At the r2SCAN-D4//ωB97X-D3(BJ) level, the ligand redistribution SiCl(CH₃)₃(g) + BH₃(g) → SiHCl(CH₃)₂(g) + BH₂CH₃(g) (remark: not checked against measurements) shows a ΔrH(298 K) of -6.2 kJ mol⁻¹.
According to r2SCAN+rVV10//PBE0-D3(BJ), the gas-phase reaction BHCl2 → BHCl + Cl (remark: not checked against measurements) has a ΔrH(298 K) of 499.0 kJ mol⁻¹.
At the PBE0-D3(BJ) level, the gas-phase reaction SnCp2 + H2O → SnCp(OH) + CpH (remark: not checked against measurements) shows a ΔH_rxn at 298 K of 31.9 kJ mol⁻¹ and an entropy of reaction at 298 K and 1 bar of 35 J/(mol K).
According to PBE0-D3(BJ)//ωB97X-D3(BJ), the gas-phase silylation IrCl(CO)3 + SiH4 → Ir(SiH3)(CO)3 + HCl (remark: not checked against measurements) has a ΔrH(298 K) of 24.6 kJ mol⁻¹.
According to ωB97M(2)//PBE0-D3(BJ), the gas-phase reaction SiH3(NsBu2) + HF → SiH3F + HNsBu2 (remark: not checked against measurements) has a ΔH_rxn at 298 K of -85.0 kJ mol⁻¹.
At the r2SCAN-D4//ωB97X-D3(BJ) level, the gas-phase proton-transfer reaction WOCl₄ + HI → WOCl₃I + HCl (remark: the same calculation in ωB97M-V missed its lab check on transition metals' reaction enthalpies) shows a ΔrH(298 K) of 11.5 kJ mol⁻¹.
According to ωB97M-V//PBE0-D3(BJ), the gas-phase reaction SnI4 + H2S → SnI3(SH) + HI (remark: not checked against measurements) has a ΔH_rxn at 298 K of 45.3 kJ mol⁻¹, a Gibbs free energy of reaction at 298 K and 1 bar of 38 kJ mol⁻¹, a Gibbs free energy of reaction at 500 K and 1 bar of 33 kJ mol⁻¹ and a Gibbs free energy of reaction at 700 K and 1 bar of 27 kJ mol⁻¹.
At the PBE0-D3(BJ) level, the gas-phase reaction Al(N(CH3)2)2(MeCp) → Al(N(CH3)2)(MeCp) + N(CH3)2 (remark: not checked against measurements) shows a ΔrH(298 K) of 332.1 kJ mol⁻¹ and an entropy of reaction at 298 K and 1 bar of 201 J/(mol K).